* MgPb₂N₆C₆O₆ [R3̄, No. 148]: MACE-MPA-0 (machine-learned potential) ΔHf -0.9 eV per atom
* GeSb₂S₄ [R3̄m, No. 166]: hybrid DFT (HSE06) theoretical VBM–CBM gap 0.8 eV